Simulation summary

According to SCAN, PtNiCoAl3 (space group P4mm) (remark: doubtful: it includes the strain energy of another functional's geometry) has a formation energy from the elements of -0.87 eV atom⁻¹.
According to PBEsol, B3AlN3As (space group Cm) has a formation energy from the elements of -0.63 eV atom⁻¹.
According to MACE-MPA-0 (machine-learned potential), InGa2BSb4 (space group R3m) has a formation energy from the elements of 0.13 eV atom⁻¹.
At the HSE06 level, Ni3InAl2 (space group P4/mmm) shows a formation energy from the elements of -0.55 eV atom⁻¹.
According to PBEsol, Sc2ZrZnN (space group P4/mmm) has a formation energy from the elements of -1.02 eV atom⁻¹.
At the LDA level, Au2In2Sb (space group P-3m1) (remark: doubtful: it includes the strain energy of another functional's geometry) shows a formation energy from the elements of -0.11 eV atom⁻¹.
According to LDA, Cu2ZnGeS3Te (space group Cm) has a formation energy from the elements of -0.42 eV atom⁻¹.
According to PBEsol, AuInGe2O6 (space group R3) has a formation energy from the elements of -1.13 eV atom⁻¹.